amorphous SiO2 surface bearing 4.1 OH groups per nm², reaction O-H* + Zr(NMe2)4 → O-Zr(NMe2)3* + HNMe2 (Zr(NMe2)4 = tetrakis(dimethylamido)zirconium) at a full inhibitor layer of acetic acid (bound by AcOH + OH* → C2H3O2* + H2O; 3.4 per nm²), less one molecule per cell,, 1.45 nm² cell, gas at 10 Pa
functional: transition-state theory on ωB97M-V//r2SCAN+rVV10
remark: not checked against measurements; from a constrained structure, not a true saddle; one patch of a glass that a learned potential made; the slab has a lower form; with estimated vibrations
Arrhenius activation energy of the reaction from the adsorbed state (250 °C): 0.16 eV
log10 of the rate constant of the reaction from the adsorbed state in s⁻¹ (250 °C): 11.5
log10 of the reverse rate constant in s⁻¹ (250 °C): -2.4
log10 of the reaction probability per collision (250 °C): -1.4